Q: What does DFT-HSE06 give for the N_O defect in amorphous Ga₂O₃ (on a threefold O site with Ga neighbors at 1.82, 1.84 and 1.89 Å in the pristine host, Fermi energy at the conduction band edge, with respect to ½N₂ and ½O₂) (remark: a learned potential made the glass; not checked against measurements, and a related check on crystals missed; a single hole may be bound too weakly; one site in one model)?
A: The formation energy (charge 0) is 4.71 eV.

Q: What does r²SCAN+rVV10//rev-vdW-DF2 give for adsorbed CHCO on W(110) (remark: the same calculation in rev-vdW-DF2 missed its lab check)?
A: The formation energy (against CH4(g), H2O(g) and H2(g)) is 0.99 eV.

Q: What does HSE06 (relaxed in HSE06) give for an interstitially incorporated N₂ molecule in amorphous indium-gallium oxide (In:Ga molar ratio of 3:1) (relative to gas-phase N₂ with the Fermi level at the bottom of the conduction band, in the configuration beside a void that for defect charge 0 is molecular N₂, one nitrogen atom bonded to no metal and the other to indium at 2.51 Å) (remark: a learned potential made the glass; not checked against measurements; without dispersion; one site in one model)?
A: The formation energy (charge 0) is 1.42 eV.

Task: estimate the DD-PBE0 result for N_O in amorphous In-Ga-Zn-O (In:Ga:Zn = 5:1:6) (at an O site originally bonded to Zn at 1.97 Å, In at 2.05 Å, In at 2.12 Å, Zn at 2.33 Å, Fermi level at the conduction band minimum, against ½N2 and ½O2) (remark: a learned potential made the glass; not checked against measurements, and a related check on crystals missed; a single hole may be bound too weakly; one site in one model).
Answer: formation energy (charge 0) 4.59 eV

Q: What does DFT-HSE06 give for hydrogen interstitial in melt-quenched amorphous InGaZnO₄ (3 K/ps) (3-site average, 1 In and 1 Zn neighboring the hydroxyl O, EF = EC, ½H₂ reference) (remark: a learned potential made the glass; not checked against measurements)?
A: The formation energy (charge +1) is -0.82 eV.

Q: What does rev-vdW-DF2 give for Ru(cyclo[C(CHCH₃)CHCHCHCH]) adspecies on the (0001) surface of ruthenium (remark: this method missed its lab check)?
A: The formation energy (against Ru(s), CH4(g) and H2(g)) is 6.34 eV.

Task: estimate the DFT-HSE06 result for a single H2O inserted into amorphous In-Ga-Zn oxide (2:1:2 cation ratio) as an intact molecule or an OH pair (at a site beside a void where it rests at charge 0 as two hydroxyls, with O bonded to In at 2.10 Å, In at 2.12 Å, and O bonded to Zn at 2.06 Å, Zn at 2.16 Å, In at 2.32 Å, Fermi level at the conduction band minimum, against water vapour) (remark: a learned potential made the glass; not checked against measurements, and a related check on crystals missed; without dispersion; one site in one model; includes a lasting rearrangement of the glass).
Answer: formation energy (charge 0) -1.16 eV

Q: What does optB88-vdW//rev-vdW-DF2 give for TaCp(NH)(CO) adsorbed on N-terminated ε-TaN(10-11) (remark: the same calculation in rev-vdW-DF2 missed its lab check)?
A: The formation energy (against Ta(s), CH4(g), H2O(g), NH3(g) and H2(g)) is 2.37 eV.

Task: estimate the RPBE//rev-vdW-DF2 result for CHCHCCCH* on Co/Si-terminated CoSi(100) (remark: the same calculation in rev-vdW-DF2 missed its lab check).
Answer: formation energy (against CH4(g) and H2(g)) 7.86 eV

Task: estimate the r²SCAN+rVV10//rev-vdW-DF2 result for adsorbed AlF₂ on Mo(321) (remark: the same calculation in rev-vdW-DF2 missed its lab check).
Answer: formation energy (against Al(s), HF(g) and H2(g)) -4.92 eV

Task: estimate the HSE06 (relaxed in HSE06) result for interstitial F in amorphous In-Ga-Zn oxide (In:Ga:Zn = 4:2:3) (mean over sites, Fermi level at the conduction band minimum, against ½F2) (remark: a learned potential made the glass; not checked against measurements).
Answer: formation energy (charge -1) -3.15 eV

Task: estimate the r²SCAN+rVV10//rev-vdW-DF2 result for atomic Cu adsorbed on Al-terminated θ-CuAl2(001) precovered with 21.9 Cu per nm² (surface cell area 1.46 nm²) (remark: the same calculation in rev-vdW-DF2 missed its lab check on clean surfaces; the surface itself rearranges; the layer rearranges into a lower form than its reference; the layer has a lower arrangement that the search missed; the layer is metastable).
Answer: formation energy (against Cu(s)) 0.70 eV and change in adsorption energy from the clean surface (positive if weaker) 0.30 eV

Q: What does HISS give for H interstitial near the amorphous SiO₂/amorphous InGaZnO₄ interface (0.3 Å into the amorphous SiO₂ from interface 2, bonded to 1 O in charge +1 and to 1 In + 1 Zn in charge -1, EF at the VBM of amorphous InGaZnO₄, vs. H₂ molecules) (remark: one site in one model; not checked against measurements)?
A: The formation energy (charge -1) is 4.29 eV.

Q: What does optB88-vdW//rev-vdW-DF2 give for CH2CC adsorbed on Ni-terminated δ-Ni2Si(100) (axes b < a < c) (remark: the same calculation in rev-vdW-DF2 missed its lab check)?
A: The formation energy (against CH4(g) and H2(g)) is 4.33 eV.

Q: What does DFT-r2SCAN give for F_O in amorphous In-Ga-Zn-O (In:Ga:Zn = 2:3:1) (O site originally coordinated by two Ga (1.95, 2.12 Å) and two In (2.13, 2.30 Å), Fermi level at the CBM, relative to ½F₂ and ½O₂) (remark: a learned potential made the glass; not checked against measurements; one site in one model)?
A: The formation energy (charge +1) is -0.86 eV.

Q: What does r²SCAN+rVV10//rev-vdW-DF2 give for incoming H atom adsorbed on Ir(211) with 5.5 H per nm² already on the surface (surface cell area 1.82 nm²) (remark: the same calculation in rev-vdW-DF2 missed its lab check on clean surfaces)?
A: The formation energy (against H2(g)) is -0.58 eV.

Task: estimate the r²SCAN+rVV10//rev-vdW-DF2 result for Ta(CH3)I4 adsorbed on Al-terminated Al3Ta(110) (remark: the same calculation in rev-vdW-DF2 missed its lab check).
Answer: formation energy (against Ta(s), CH4(g), HI(g) and H2(g)) -4.63 eV

Q: What does RPBE//rev-vdW-DF2 give for CHCHCC* on Co/Si-terminated CoSi₂(110) (remark: the same calculation in rev-vdW-DF2 missed its lab check)?
A: The formation energy (against CH4(g) and H2(g)) is 6.71 eV.

Q: What does optB88-vdW//rev-vdW-DF2 give for adsorbed CH₃C(CH)(CH₃)NH₂ on Rh(111) (remark: the same calculation in rev-vdW-DF2 missed its lab check)?
A: The formation energy (against CH4(g), NH3(g) and H2(g)) is 1.93 eV.

Task: estimate the r²SCAN+rVV10//rev-vdW-DF2 result for adsorbed PF₂ on Co(0001) (remark: the same calculation in rev-vdW-DF2 missed its lab check).
Answer: formation energy (against HF(g), PH3(g) and H2(g)) -2.37 eV

Q: What does HSE06 (relaxed in HSE06) give for O interstitial in amorphous In-Zn-O (In:Zn = 1:3) (at a site where it rests at charge 0 as a peroxide ion, with O bonded to Zn at 2.06 Å, Zn at 2.06 Å, In at 2.40 Å, and O bonded to Zn at 1.96 Å, Zn at 2.16 Å, Zn at 2.24 Å, Fermi level at the conduction band minimum, against ½O2) (remark: a learned potential made the glass; not checked against measurements, and a related check on crystals missed; one site in one model; a lower form of another sort isn't counted)?
A: The formation energy (charge -1) is 1.07 eV.

Q: What does optB88-vdW//rev-vdW-DF2 give for Ir(cyclo[CCH2CH2CHCHCH2CH2CH])(EtCp) adsorbed on Si-terminated IrSi(011) (axes b < a < c) (remark: the same calculation in rev-vdW-DF2 missed its lab check)?
A: The formation energy (against Ir(s), CH4(g) and H2(g)) is 13.67 eV.

Task: estimate the optB88-vdW//rev-vdW-DF2 result for adsorbed NiCl on Ni(111) (remark: the same calculation in rev-vdW-DF2 missed its lab check).
Answer: formation energy (against Ni(s), HCl(g) and H2(g)) -0.33 eV

Task: estimate the DFT-HSE06 result for an interstitially incorporated N₂ molecule in amorphous indium-gallium oxide (In:Ga molar ratio of 1:2) (EF = E_CBM, with respect to N₂(g), site bordering a void, geometry at charge 0: N₂ molecule, both N atoms without metal bonds) (remark: a learned potential made the glass; not checked against measurements; without dispersion; one site in one model).
Answer: formation energy (charge 0) 1.53 eV

Q: What does RPBE//rev-vdW-DF2 give for Al(iPr-amd)(C2H5) adsorbed on Al/Co-terminated CoAl(110) (iPr-amd: N,N'-diisopropylacetamidinate) (remark: the same calculation in rev-vdW-DF2 missed its lab check)?
A: The formation energy (against Al(s), CH4(g), NH3(g) and H2(g)) is 8.92 eV.

Q: What does HSE06 (relaxed in HSE06) give for interstitial O in amorphous In-Ga-Zn-O with an In:Ga:Zn atomic ratio of 1:3:2 (at a site where it rests at charge 0 as a peroxide ion, with O bonded to Ga at 1.88 Å, Zn at 2.08 Å, and O bonded to Ga at 1.84 Å, Fermi level at the conduction band minimum, against ½O2) (remark: a learned potential made the glass; not checked against measurements, and a related check on crystals missed; one site in one model)?
A: The formation energy (charge 0) is 1.25 eV, the formation energy (charge -1) is 0.15 eV and the formation energy (charge -2) is -1.40 eV.

Q: What does rev-vdW-DF2 give for CH₂C(CH)CH₂* on Al/Rh-terminated RhAl(110) (remark: this method missed its lab check)?
A: The formation energy (against CH4(g) and H2(g)) is 4.42 eV.

Q: What does DFT-HSE06 give for an interstitially incorporated N₂ molecule in amorphous indium-gallium oxide (In:Ga molar ratio of 1:1) (at a site beside a void where it rests at charge 0 as an N2 molecule, with N bonded to In at 2.44 Å, and N bonded to In at 2.47 Å, Fermi level at the conduction band minimum, against N2 gas) (remark: a learned potential made the glass; not checked against measurements; without dispersion; one site in one model; includes a lasting rearrangement of the glass)?
A: The formation energy (charge 0) is 2.31 eV.

Q: What does DFT-r2SCAN give for N_O in amorphous In-Ga-Zn-O (In:Ga:Zn = 2:1:1) (O site, bond lengths before defect formation: 1.79 Å to Ga, 1.93 Å to Zn, 2.08 Å to In, εF at CBM, vs. ½N₂ and ½O₂) (remark: a learned potential made the glass; not checked against measurements, and a related check on crystals missed; a single hole may be bound too weakly; one site in one model)?
A: The formation energy (charge 0) is 4.61 eV.

Task: estimate the DFT-r2SCAN result for Si_C near the 4H-SiC(112̄0)/SiO₂ interface (2.0 Å into the 4H-SiC from interface 2, at a site bonded to 4 Si, Fermi level at the VBM of 4H-SiC, against Si and graphite) (remark: one site in one model; not checked against measurements).
Answer: formation energy (charge +1) 2.39 eV, formation energy (charge 0) 2.61 eV and formation energy (charge -1) 5.38 eV

Q: What does optB88-vdW//rev-vdW-DF2 give for Al(CH₃CH(CH₂)CH₃)3I* on Al-terminated Al₃Ti(110) (remark: the same calculation in rev-vdW-DF2 missed its lab check)?
A: The formation energy (against Al(s), CH4(g), HI(g) and H2(g)) is 4.74 eV.

Task: estimate the optB88-vdW//rev-vdW-DF2 result for adsorbed atomic C on Si-terminated NbSi₂(101̄2) (remark: the same calculation in rev-vdW-DF2 missed its lab check).
Answer: formation energy (against CH4(g) and H2(g)) 1.73 eV